DFT results

crystal, case, theory, remark, segregation energy from a substitutional site in bulk Al3Sc (negative if bound) (most stable site) [eV]
P_Sc substitution at the CSL Σ3 (112)[1-10] symmetric tilt boundary in Al3Sc with the L1_2 structure, Γ = 1/1.64 atoms/nm², r²SCAN, not checked against measurements; the solute relaxes over 1 Å off that site, -2.06